Crystal	Space group	Case	Method	Calculated energy gap at the surface [eV]
Cu2MoO4 (001) surface	Fddd	terminated by Cu over 2 O	r2SCAN	1.59
Ba4Ru3O10	Cmce	(001) surface, ending in half a plane of O over RuO2	r2SCAN	0.44
ilmenite-type MnO3Zn (10-17) surface	-	terminated by O over ZnO and Mn	r2SCAN+U	1.21
BaCrP2O7	P-1	(011) surface, ending in O over O and Ba	r2SCAN+U	2.84
Cs2H6Pt (110) surface	Fm-3m	terminated by 2 H over Cs2PtH2	r2SCAN	3.96
Th2S3-type Ti2O3	Pnma	(001) surface, ending in TiO over O	r2SCAN+U	0.54
Sb2Se3 (201) surface	C2/m	terminated by Se over Se, Sb, Sb and Se	r2SCAN+rVV10	0.60
Bi3SbSe3 (10-1) surface	P21/m	terminated by Bi over Sb	r2SCAN+rVV10	0.55
CoFeLa2O6 (10-11) surface	R-3	terminated by half a layer of Co over O	r2SCAN+U	0.69
chalcopyrite-type Sb2SnZn (101) surface	-	terminated by half a layer of Sb over Zn	r2SCAN+rVV10	0.11
Ca4MgS5	Immm	(105) surface, ending in Ca4MgS5 over Ca4MgS5	r2SCAN	2.92
CoNb2O21P6 (010) surface	P21/c	terminated by O over O, half a layer of O and O	r2SCAN+U	1.60